Within DFT (PBEsol), Ga4ZnMnO8 [F-43m] (biaxially strained by +2% in the (111) plane, cell otherwise fixed) (remark: doubtful) is found to have a hole eff. mass (directional harmonic avg.) of 3.626 m₀.
Within DFT-LDA, PbSr5S6 [P-31m] is found to have a hole eff. mass (directional harmonic avg.) of 0.557 m₀.
Al3Ga5AsSb7 [Pmm2] was studied in DFT (PBEsol) (remark: doubtful: the gap is so narrow that the bands may be inverted), where its hole eff. mass (directional harmonic avg.) equals 0.072 m₀.
Within LDA+U, ZrHfN2O [I4mm] (remark: doubtful) is found to have a hole eff. mass (directional harmonic avg.) of 0.570 m₀.